## Ni3Al [P63/mmc], (10-10) surface, 8.7 Å film
PBEsol results
magnetization M: 0.1 Bohr magnetons per atom

## Fe5Ir (100) surface [Cmmm, #65], 8.1 Å film
r2SCAN results
magnetization M: 2.5 Bohr magnetons per atom

## InMnVF6 (11-20) surface [P312, #149], 5.5 Å film
r2SCAN results
magnetization M: 0.8 Bohr magnetons per atom

## UNi2P2 (100) surface [I4/mmm, #139], 5.6 Å film
LDA results
remark: doubtful
magnetization M: 0.4 Bohr magnetons per atom